Computed values

Crystal	System	Theory	Remark	Result
gaseous SiH2BrI	name: bromoiodosilane	PBE0-D3(BJ)//ωB97X-D3(BJ)	not checked against measurements	adiabatic electron affinity 1.05 eV; anion vertical detachment energy 2.61 eV
gaseous SnH(iPr)	name: hydrido(isopropyl)tin	ωB97M-V//ωB97X-D3(BJ)	not checked against measurements	adiabatic electron affinity 1.02 eV
gaseous In(MeCp)	name: (methylcyclopentadienyl)indium	CCSD(T)//ωB97X-D3(BJ)	not checked against measurements; more diffuse functions might bind the anion more; the ion is at best metastable	adiabatic electron affinity -0.23 eV; anion vertical detachment energy 0.13 eV
gaseous [AlMe2Cl]2	name: chlorodimethylaluminium dimer	CCSD(T)//ωB97X-D3(BJ)	not checked against measurements	adiabatic electron affinity (the anion is rearranged) 0.58 eV; anion vertical detachment energy (the anion is rearranged) 3.40 eV
gaseous AgO	name: silver monoxide	ωB97M-V//ωB97X-D3(BJ)	not checked against measurements; may be wrong, to judge by measurements	adiabatic electron affinity 1.17 eV
gaseous HfBr(NMe2)3	name: bromotris(dimethylamido)hafnium	B2GP-PLYP-D3(BJ)//ωB97X-D3(BJ)	not checked against measurements; the ion is at best metastable; a dipole-bound anion wouldn't show in this basis	adiabatic electron affinity -0.44 eV
gaseous AsH(OEt)	name: ethoxohydridoarsenic	ωB97M-V//ωB97X-D3(BJ)	not checked against measurements	adiabatic electron affinity 1.04 eV
gaseous Ir(OH)	name: hydroxoiridium	B2GP-PLYP-D3(BJ)//ωB97X-D3(BJ)	not checked against measurements; a ground state's spin is unsure	adiabatic electron affinity 1.24 eV
gaseous RuCl3(NH2)	name: amidotrichlororuthenium	B2GP-PLYP-D3(BJ)//ωB97X-D3(BJ)	not checked against measurements; a ground state's spin is unsure	adiabatic electron affinity 3.13 eV; anion vertical detachment energy 4.09 eV
gaseous TeS2	name: tellurium disulfide	B2GP-PLYP-D3(BJ)//ωB97X-D3(BJ)	-	adiabatic electron affinity 2.55 eV
gaseous Ni(CO)(CNMe)	name: carbonyl(methyl isocyanide)nickel	ωB97M-V//ωB97X-D3(BJ)	not checked against measurements	adiabatic electron affinity 0.28 eV; anion vertical detachment energy 0.89 eV
gaseous NbCl4(NH3)	name: amminetetrachloroniobium	ωB97M-V//ωB97X-D3(BJ)	not checked against measurements	adiabatic electron affinity 2.40 eV
gaseous TaCl2(NEtMe)	name: dichloro(ethylmethylamido)tantalum	ωB97M-V//ωB97X-D3(BJ)	not checked against measurements; a ground state's spin is unsure; spin-contaminated	adiabatic electron affinity 0.81 eV
gaseous OSiMe3	name: trimethylsiloxyl radical	ωB97M-V//ωB97X-D3(BJ)	-	adiabatic electron affinity 2.89 eV
gaseous HfCpH2	name: (cyclopentadienyl)dihydridohafnium	r2SCAN-D4//ωB97X-D3(BJ)	not checked against measurements; a ground state's spin is unsure	adiabatic electron affinity 0.39 eV; anion vertical detachment energy 0.46 eV
gaseous AlH2(NCMe)	name: (acetonitrile)dihydridoaluminium	ωB97M-V//ωB97X-D3(BJ)	not checked against measurements	adiabatic electron affinity 0.71 eV